Simulation summary

ordered GaTe₀.₁₂₅Se₀.₃₇₅S₀.₅ [Pm, No. 6], neutral Te antisite on the Se site (TeSe) (site 2 of 3), simulation box of 32 atoms by r²SCAN+D3(BJ) => mean radial shift ⟨Δr⟩ of the defect's first neighbours (negative if inward) 0.058 Å, maximum atomic displacement in the host lattice 0.067 Å